Calculations on RaSe5Sr4 (C2/m) with r2SCAN+rVV10 shifted to the HSE06 gap yield a static refractive index n(0) of 2.17, an electronic part of the relative permittivity (εel) of 4.72, a refractive index at 589 nm of 2.28, a double refraction at long wavelengths of 0.004, a refractive-index anisotropy at 589 nm of 0.006 and a νd of 14.
With r2SCAN shifted to the HSE06 gap, we obtain for O8Pt3Sr2 (R-3m) a static refractive index n(0) of 2.20, an electronic part of the relative permittivity (εel) of 4.84, a refractive index at 589 nm of 2.28, a double refraction at long wavelengths of 0.249, a refractive-index anisotropy at 589 nm of 0.286 and a direct absorption onset at α = 1 μm⁻¹ of 3.13 eV.